| formula | functional | remark | result |
|---|---|---|---|
| one W atom on free-standing monolayer 1H-MoSe2 with two neighbouring empty Se columns | rev-vdW-DF2 on r2SCAN+rVV10 geometries | not checked against measurements; a trap on the path costs more to leave; leaving the opening costs more | barrier to pass through the sheet from where it lands 0.84 eV |
| one Ag atom on free-standing graphene with a single C vacancy under 2% biaxial tensile strain | rev-vdW-DF2 on r2SCAN+rVV10 geometries | not checked against measurements | barrier to pass through the sheet from where it lands 2.35 eV |
| single K atom on a suspended 1T-PtSe2 monolayer containing a single Pt vacancy | HSE06+rVV10 on r2SCAN+rVV10 geometries | not checked against measurements; the highest hop lies on one face, not in the crossing | barrier to pass through the sheet from where it lands (from above) 1.34 eV; barrier to pass through the sheet from where it lands (from below) 1.51 eV |
| Mo adatom on freestanding 1H-MoS2 (monolayer, ε = 2% biaxial tension) with one S vacancy on each side, nearest to each other | rev-vdW-DF2 on r2SCAN+rVV10 geometries | not checked against measurements; leaving the opening costs more | barrier to pass through the sheet from where it lands 1.90 eV |
| isolated Ir atom on suspended defect-free single-layer 2H-WSe2, strained 6% biaxially in tension | rev-vdW-DF2 on r2SCAN+rVV10 geometries | not checked against measurements; a trap on the path costs more to leave | barrier to pass through the sheet from where it lands 0.75 eV |
| one potassium atom on an unsupported 1H-WSe2 monolayer with two neighbouring selenium vacancies on the upper side | rev-vdW-DF2 on r2SCAN+rVV10 geometries | not checked against measurements | barrier to pass through the sheet from where it lands (from above) 7.83 eV; barrier to pass through the sheet from where it lands (from below) 7.35 eV |
| single zirconium atom on free-standing graphene with a triple vacancy | rev-vdW-DF2 on r2SCAN+rVV10 geometries | not checked against measurements; leaving the opening costs more | barrier to pass through the sheet from where it lands 0.07 eV |
| Pt adatom on freestanding pristine h-BN monolayer, biaxially stretched by 2% | RPBE on r2SCAN+rVV10 geometries | not checked against measurements | barrier to pass through the sheet from where it lands 5.67 eV |
| individual Ag atom on a free-standing 1H-WS2 membrane with a hole of one W atom and the six S atoms bonded to it | r2SCAN+rVV10 | not checked against measurements; the empty opening is metastable; the atom falls into the opening, which then holds it; leaving the opening costs more | barrier to pass through the sheet from where it lands 0.00 eV |
| single Sn atom on freestanding h-BN monolayer with a 21.8° tilt grain boundary of pentagon-heptagon (5-7) pairs containing B-B bonds | rev-vdW-DF2 on r2SCAN+rVV10 geometries | not checked against measurements | barrier to pass through the sheet from where it lands (from above) 5.76 eV; barrier to pass through the sheet from where it lands (from below) 5.45 eV |
| one palladium atom on an unsupported 1H-MoS2 monolayer with two neighbouring columns of sulfur removed | RPBE on r2SCAN+rVV10 geometries | not checked against measurements | barrier to pass through the sheet from where it lands 2.96 eV |
| one Mn atom on defect-free freestanding single-layer 1H-MoSe2 | rev-vdW-DF2 on r2SCAN+rVV10 geometries | not checked against measurements; assumes that the spin changes freely | barrier to pass through the sheet from where it lands 0.29 eV |
| single Ru atom on freestanding graphene with a divacancy reconstructed into three pentagons and three heptagons | r2SCAN+rVV10 | not checked against measurements | barrier to pass through the sheet from where it lands 3.05 eV |
| one W atom on suspended single-layer 1H-MoS2 with two vertically aligned S vacancies, one per face | rev-vdW-DF2 on r2SCAN+rVV10 geometries | not checked against measurements; leaving the opening costs more | barrier to pass through the sheet from where it lands 2.83 eV |
| lone V adatom on a suspended h-BN sheet, one layer thick, with a tetravacancy of one N and its three neighbours, its 6 edge atoms each saturated with one H | r2SCAN+rVV10 | not checked against measurements | barrier to pass through the sheet from where it lands 0.92 eV |
| single Cd adatom on a free-standing h-BN monolayer containing a single N vacancy | RPBE on r2SCAN+rVV10 geometries | not checked against measurements | barrier to pass through the sheet from where it lands (from above) 5.27 eV; barrier to pass through the sheet from where it lands (from below) 5.26 eV |